Simulation summary

At the SOGGA level, cubic CeO2 (under uniaxial strain of +1.5% in the [001] direction, other dimensions fixed) shows a strain energy Es of 2.875 meV/atom and an applied uniaxial stress (σ > 0 for tension) of 5.278 GPa. According to PET-OMat-S (machine-learned potential), CaYPt2 in P4/mmm (-1.5% uniaxial strain along [001]) has a strain energy Es of 1.131 meV/atom and an applied uniaxial stress (σ > 0 for tension) of -1.099 GPa. At the DFT (PBEsol) level, MgTe in F-43m (-3% biaxial strain in (111), no Poisson relaxation) shows a strain energy Es of 16.58 meV/atom and an average in-plane stress (tensile positive) of -2.810 GPa. According to BLYP, HfSeH2 in R3m (-2.25% biaxial strain in the (0001) plane) has a strain energy Es of 11.39 meV/atom and an average in-plane stress (tensile positive) of -6.475 GPa. According to DFT (r2SCAN), Ca3SeC3 in P-6m2 (+2% biaxial strain in (0001), no Poisson relaxation) has a strain energy Es of 7.822 meV/atom and an average in-plane stress (tensile positive) of 3.257 GPa. At the MACE-MPA-0 (machine-learned potential) level, MgAl2SnO6 in R3 (biaxial ε∥ = +0.5%, (0001) plane) shows a strain energy Es of 0.660 meV/atom and an average in-plane stress (tensile positive) of 2.091 GPa. At the PET-MAD-S 1.6+D3(BJ) (machine-learned potential) level, zinc-blende CdTe in F-43m (+2.25% shear strain between [001] and [110]) shows a strain energy Es of 0.733 meV/atom and a shear stress σs of 0.344 GPa. According to r²SCAN+D3(BJ), ordered W0.25Mo0.75Se2 in P-6m2 (+1.5% [11-20] uniaxial strain) has a strain energy Es of 2.456 meV/atom and an applied uniaxial stress (σ > 0 for tension) of 2.519 GPa. According to MACE-MPA-0 (machine-learned potential), Ag2CdPbS2Se2 in Fmm2 (shear strain of +1.2% between the [100] and [010] directions) has a strain energy Es of 0.046 meV/atom and a shear stress σs of 0.044 GPa. At the GFN1-xTB (tight binding) level, SnGe7Si4 in P1 (biaxial ε∥ = -1.6%, (001) plane) shows a strain energy Es of 5.969 meV/atom and an average in-plane stress (tensile positive) of -2.513 GPa. At the PET-OMat-S (machine-learned potential) level, Ga2AlP3 in I-4m2 (biaxial ε∥ = +0.75%, (001) plane) shows a strain energy Es of 0.929 meV/atom and an average in-plane stress (tensile positive) of 0.942 GPa. According to r²SCAN+D3(BJ)+SOC, SrTa2O6 in C2/m (shear strain of +1.2% between the [100] and [010] directions) has a strain energy Es of 0.318 meV/atom and a shear stress σs of 0.585 GPa.